| Formula | System | Functional | Remark | Result |
|---|---|---|---|---|
| gas-phase dissociative electron attachment e⁻ + TaCl5(NMe3) → TaCl4(NMe3)⁻ + Cl | - | PBE0-D3(BJ)//ωB97X-D3(BJ) | not checked against measurements | thermochemical onset at 0 K 2.02 eV |
| amorphous InGaZnO4 (a-InGaZnO4) | Ga atom (bonded to 5 O at 1.86 to 2.12 Å), defect-free, melt-quenched sample 8 | HSE06 on r²SCAN geometries | such values missed their lab check; a learned potential made the glass | ⁷¹Ga quadrupolar coupling constant C_Q -19.8 MHz |
| polar orthorhombic (Pca21) Hf0.5Zr0.5O2 with Ba on 6.25% of the cation sites and compensating vacancies on 3.12% of the O sites | (111) film, biaxial strain ε = +2%, one quasi-random cation arrangement in a Hf15Zr15Ba2O62 cell | DFT (r2SCAN) | not checked against measurements; the polar phase is strongly distorted | direction-averaged clamped-strain static permittivity 33.0; out-of-plane static dielectric constant at fixed strain 31.4; mean high-frequency relative permittivity 4.78; εa at fixed strain (static, long axis) 23.5; ε22(0), electronic plus ionic, at fixed strain 30.4; clamped static relative permittivity along the polar axis c 45.0 |
| polar orthorhombic (Pca21) ZrO2 with Sm on 6.25% of the cation sites and compensating vacancies on 1.56% of the O sites | stress-free, one quasi-random Zr30Sm2O63 cell, uniform polarization reversal through the tetragonal structure | r²SCAN+rVV10 | not checked against measurements | ferroelectric switching barrier 36.0 meV per formula unit; total energy change on polarization reversal with the dopant configuration frozen 24.3 meV per formula unit; spontaneous polarization Ps (half the switched charge along c) 47.3 μC cm⁻² |